DFT results

* a Si dangling bond (backed by one Ge, one O and one Si) near the interface of HfO2/SiO2 on Si0.75Ge0.25(001) strained to Si, 0.6 Å into the Si0.75Ge0.25 from interface 1, the upper (001) face of Si0.75Ge0.25 against SiO2, total charge 0, reaction: Si-H + H′2 → Si-H′ + HH′: r2SCAN+rVV10 (remark: one path at one site in one model; more than one step, with one saddle converged; the same calculation in HSE06 missed its lab check) energy barrier from the initial state to the transition state 1.80 eV, reverse reaction barrier 2.15 eV